Calculated properties

* BiSb3Se2Te4, ultrathin sheet, uniaxial Δa/a0 = +0.5%, with a the shortest lattice vector: PET-MAD-S 1.6 (machine-learned potential) elastic strain energy 0.124 meV/atom, 2D uniaxial stress σ (positive in tension) 0.256 N/m
* B2PN, sheet, +3% biaxial strain in its plane: WC elastic strain energy 44.89 meV/atom, average in-plane stress σ2D (+ tensile, − compressive) 6.332 N/m
* BO2N, ultrathin sheet, εyy = +1%, other strain components zero, y in-plane and ⊥ shortest lattice vector: rev-vdW-DF2 elastic strain energy 0.665 meV/atom, 2D uniaxial stress σ (positive in tension) 1.303 N/m
* orthorhombic PbSnTe2 (Pmma, No. 51), +1% biaxial strain in (001), no Poisson relaxation: optB88-vdW elastic strain energy 2.029 meV/atom, mean in-plane stress (negative in compression) 0.926 GPa
* rock-salt LaAs, (001)-plane biaxial strain: +4.5%: SevenNet-l3i5 (machine-learned potential) elastic strain energy 50.42 meV/atom, mean in-plane stress (negative in compression) 5.491 GPa
* monoclinic WMo3O12 (Pm, No. 6), (001)-plane biaxial strain: +2.4%: r2SCAN+rVV10 elastic strain energy 10.45 meV/atom, mean in-plane stress (negative in compression) 5.367 GPa
* trigonal Al3NPAs (P3m1, No. 156), (0001)-plane biaxial strain: -0.8%: DFT (PBEsol) elastic strain energy 1.162 meV/atom, mean in-plane stress (negative in compression) -1.266 GPa
* MnFe2 (P-3m1), -4.5% biaxial strain in the (0001) plane, other dimensions held: MEAM (force field) elastic strain energy 65.32 meV/atom, mean in-plane stress (negative in compression) -22.05 GPa
* WSTe, sheet, +0.5% biaxial strain in its plane: DFT (PBEsol) elastic strain energy 0.519 meV/atom, average in-plane stress σ2D (+ tensile, − compressive) 0.726 N/m
* cubic NdGa3 (Pm-3m, No. 221), (001)-plane biaxial strain: -0.8%: PET-OMat-S (machine-learned potential) elastic strain energy 0.580 meV/atom, mean in-plane stress (negative in compression) -0.480 GPa
* orthorhombic Ta2O5 (Cmmm, No. 65), (001)-plane biaxial strain: +0.8%: MACE-MPA-0+D3(BJ) (machine-learned potential) elastic strain energy 2.866 meV/atom, mean in-plane stress (negative in compression) 4.005 GPa
* orthorhombic Ca2In (Pnma, No. 62), (001)-plane biaxial strain: -2%: PET-OMAD-S (machine-learned potential) elastic strain energy 4.976 meV/atom, mean in-plane stress (negative in compression) -1.345 GPa
* trigonal Sn2S3Se (P3m1, No. 156), (0001)-plane biaxial strain: -1%: PBE+D3(BJ) elastic strain energy 2.263 meV/atom, mean in-plane stress (negative in compression) -1.460 GPa
* tetragonal W3MoO12 (P4, No. 75), (001)-plane biaxial strain: -1.5%: PET-OMAD-S (machine-learned potential) elastic strain energy 2.928 meV/atom, mean in-plane stress (negative in compression) -2.420 GPa
* rhombohedral Sc3Al2N5 (R-3m, No. 166), +2.4% biaxial strain in (0001), no Poisson relaxation: PET-OMAD-S+D3(BJ) (machine-learned potential) elastic strain energy 19.45 meV/atom, mean in-plane stress (negative in compression) 12.76 GPa
* trigonal Cd3Se2Te (P3m1, No. 156), (0001)-plane biaxial strain: +1%: MACE-MPA-0+D3(BJ) (machine-learned potential) elastic strain energy 1.369 meV/atom, mean in-plane stress (negative in compression) 0.703 GPa